Within DFT-HSE06, MgTiIrGa [F-43m] is found to have a theoretical direct band gap of 1.72 eV, a theoretical band gap with SOC of 1.49 eV and a theoretical lowest direct bandgap including spin-orbit interaction of 1.66 eV.
ordered CsI0.25Cl0.75 [Cmmm, #65] was studied in DFT-HSE06, where its theoretical direct band gap equals 5.26 eV, its theoretical band gap with SOC equals 5.01 eV and its theoretical lowest direct bandgap including spin-orbit interaction equals 5.01 eV.
vacancy-ordered double perovskite Rb2ZrCl6 [Fm-3m] was studied in DFT-HSE06, where its theoretical direct band gap equals 4.84 eV and its theoretical band gap with SOC equals 4.79 eV.
K2MgBeP2 [Ibam, #72] was studied in DFT-HSE06, where its theoretical direct band gap equals 2.44 eV and its theoretical band gap with SOC equals 2.39 eV.
LiLuSe2 [R-3m] was studied in DFT-HSE06, where its theoretical direct band gap equals 3.88 eV, its theoretical band gap with SOC equals 2.37 eV and its theoretical lowest direct bandgap including spin-orbit interaction equals 3.77 eV.
Within r2SCAN+rVV10, C12H16N6O10 [P-1, #2] is found to have a theoretical direct band gap of 2.88 eV.
ZnCoP2O7 [P-1, #2] was studied in DFT-HSE06, where its theoretical direct band gap equals 4.91 eV.
Sr2NbO3N [Cmcm, #63] was studied in DFT-HSE06, where its theoretical direct band gap equals 1.52 eV and its theoretical band gap with SOC equals 1.52 eV.
KNbO3 [Pm-3m] was studied in DFT-HSE06, where its theoretical direct band gap equals 3.53 eV and its theoretical band gap with SOC equals 2.79 eV.
claudetite II (As2O3) [P21/c] was studied in DFT-HSE06, where its theoretical direct band gap equals 4.70 eV and its theoretical band gap with SOC equals 4.44 eV. In the lab, it shows a band gap of 4.0 eV (monoclinic).
Within DFT-HSE06, ScMoO4Cl [C2/m, #12] is found to have a theoretical direct band gap of 4.57 eV and a theoretical band gap with SOC of 4.51 eV.
Within DFT-HSE06, C6H4Cl4GaNSTe [P-1, #2] is found to have a theoretical direct band gap of 1.79 eV, a theoretical band gap with SOC of 1.57 eV and a theoretical lowest direct bandgap including spin-orbit interaction of 1.78 eV.
Rb3ScTa2O8 [P-3m1] was studied in DFT-HSE06, where its theoretical direct band gap equals 6.02 eV, its theoretical band gap with SOC equals 5.85 eV and its theoretical lowest direct bandgap including spin-orbit interaction equals 5.95 eV.
Within DFT-HSE06, RbCeFeS3 [Cmcm] is found to have a theoretical direct band gap of 1.17 eV.
Within DFT-HSE06, Ag2SnCl6 [R-3, #148] is found to have a theoretical direct band gap of 3.30 eV, a theoretical band gap with SOC of 3.20 eV and a theoretical lowest direct bandgap including spin-orbit interaction of 3.26 eV.
Cm(NO3)(OH)2 [P21] was studied in DFT-HSE06, where its theoretical direct band gap equals 5.00 eV and its theoretical band gap with SOC equals 4.33 eV.
DyHoTm2N4 [P2/m] was studied in DFT-HSE06 (remark: 4f levels left out), where its theoretical direct band gap equals 0.93 eV.
NaTcF6 [P312, #149] was studied in DFT-r2SCAN, where its theoretical direct band gap equals 0.43 eV.
GdPuCl6 [C2, #5] was studied in DFT-HSE06, where its theoretical direct band gap equals 3.61 eV.
Cs2PdSb2 [Cmcm] was studied in DFT-HSE06, where its theoretical direct band gap equals 1.47 eV, its theoretical band gap with SOC equals 1.25 eV and its theoretical lowest direct bandgap including spin-orbit interaction equals 1.42 eV.
Ba2Lu2O5 [P4/mmm] was studied in DFT-HSE06, where its theoretical direct band gap equals 3.43 eV, its theoretical band gap with SOC equals 3.43 eV and its theoretical lowest direct bandgap including spin-orbit interaction equals 3.43 eV.
Within r2SCAN+rVV10, TlZnGaCl4 [P21/m, #11] is found to have a theoretical direct band gap of 3.37 eV and a theoretical band gap with SOC of 3.27 eV.
SrCuAs [P63/mmc, #194] was studied in DFT-HSE06, where its theoretical direct band gap equals 0.89 eV and its theoretical band gap with SOC equals 0.50 eV.
Within DFT-HSE06, LiNpCl6 [C2/m, #12] is found to have a theoretical direct band gap of 2.54 eV.
Within DFT-HSE06, C3H3N3O2 [P21/c, #14] is found to have a theoretical direct band gap of 3.39 eV and a theoretical band gap with SOC of 3.38 eV.
BaNiC2 [Amm2, #38] was studied in DFT-HSE06, where its theoretical direct band gap equals 0.93 eV and its theoretical band gap with SOC equals 0.79 eV.
Rb2PuO2Br4 [C2/m, #12] was studied in r2SCAN+rVV10, where its theoretical direct band gap equals 1.21 eV and its theoretical band gap with SOC equals 1.02 eV.
Within DFT-HSE06, KNiPaS4 [P-1] is found to have a theoretical direct band gap of 2.16 eV and a theoretical band gap with SOC of 2.14 eV.
BaLa2F8 [P4/mmm, #123] was studied in DFT-HSE06, where its theoretical direct band gap equals 8.81 eV and its theoretical band gap with SOC equals 8.79 eV.
Na3Er2BiTe6 [C2/m, #12] was studied in DFT-HSE06 (remark: 4f levels left out), where its theoretical direct band gap equals 2.74 eV.
Within GW (G0W0@r2SCAN), warwickite MgGaO(BO3) is found to have a theoretical direct band gap of 6.57 eV, a quasiparticle weight at the valence band maximum of 0.80, a quasiparticle renormalization factor Z at the CBM of 0.85, a theoretical band gap with SOC of 6.54 eV and a theoretical lowest direct bandgap including spin-orbit interaction of 6.57 eV.
Within DFT-HSE06, Na3AgCl4 [I4/mmm, #139] is found to have a theoretical direct band gap of 5.19 eV and a theoretical band gap with SOC of 3.63 eV.